1. +1.4%-strained Si(111) with a mixed 2:1 As/H termination: DFT (PBEsol) grafting energy -0.239 eV per site